| Compound | Case | Theory | Remark | Integrated s spin density within the atom's PAW sphere [electrons] | p-projected spin density integrated over the atomic PAW sphere [electrons] |
|---|---|---|---|---|---|
| amorphous In-Ga oxide (In:Ga = 1:1) | O atom (neighbours Ga at 1.87 Å (which has 5 O), In at 2.09 Å (6 O), In at 2.19 Å (4 O), In at 2.40 Å (6 O); 3.58 Å from the defect) at an O vacancy (charge +1; the missing O was bonded to 2 In and 1 Ga; nearest metals In at 2.0 Å, Ga at 3.1 Å, In at 3.1 Å, Ga at 3.2 Å and Ga at 3.2 Å) | HSE06 on r2SCAN geometries | a learned potential made the glass; this form is never the stable one in HSE06 | 0.008 | 0.059 |